Computed values

Compound & Space group & Functional & Electronic density of states near the Fermi level (within about 0.4 eV) [states/eV per atom] \\
\hline
tetragonal ordered Cu$_2$Sb$_{0.75}$As$_{0.25}$ & P4mm & DFT-r2SCAN & 0.284 \\